DFT results

trigonal HfTiCrN3 (space group P3m1, No. 156), +2.4% strain along [0001], no Poisson relaxation by PBEsol → calculated bandgap energy 0.00 eV
tetragonal Pd2LaP2 (space group I4/mmm, No. 139), (001) in-plane biaxial strain of +2.4% by PET-OMat-S (machine-learned potential) → energy difference ΔE with respect to the unstrained lattice 8.187 meV per atom, mean in-plane stress σ_∥ (positive = tensile) 3.189 GPa
HfSnS2Se2 (space group P3m1), -1.5% biaxial strain in the (0001) plane by GW (G0W0 from PBE) → calculated bandgap energy 1.15 eV
trigonal Ga4Te2SeS (space group P3m1, No. 156) by PBE+D3(BJ) → a-axis lattice constant 3.894 Å, cell length c 16.11 Å, density 5.062 g cm⁻³, ⟨d_NN⟩ 2.497 Å